A neutral selenium-on-tin antisite defect (Se$_\text{Sn}$) (site 2 of 2) in PtSe$_8$Sn$_2$Ti (P2/m, #10) (24-atom cell, from the pure elements) was studied in PET-MAD-S 1.6 (machine-learned potential) (remark: doubtful: it includes the strain energy of another functional's geometry), where its E$_f$ equals 1.90 eV.